Simulation summary

Formula & Space group & Method & Threshold energy for direct absorption of 1 per micrometer [eV] & Theoretical offset of the absorption onset above the band gap [eV] & Threshold energy for direct absorption of 10 per micrometer [eV] & Direct absorption coefficient at 589 nm [per μm] & Ideal solar cell efficiency η (thickness L = 0.5 μm, direct absorption) [%] \\
\hline
NpFr$_3$F$_7$ & Cm, no. 8 & r2SCAN shifted to the HSE06 gap & 7.02 & 2.76 & 7.59 & 0.00 & 0.0 \\
CsNa2Cd2F7 & I4/mmm & r2SCAN shifted to the HSE06 gap & 6.90 & 1.39 & 7.30 & 0.00 & 0.0 \\